First-principles data

compound & symmetry & functional & Fermi-level DOS projected onto Ba 5d orbitals (per eV per Ba atom) & Fermi-level DOS projected onto Sr 4d orbitals (per eV per Sr atom) & Fermi-level DOS projected onto Cu 3d orbitals (per eV per Cu atom) \\
\hline
Ba3SrCu4 & P3m1 & r2SCAN+rVV10 & 0.72 & 0.44 & 0.047 \\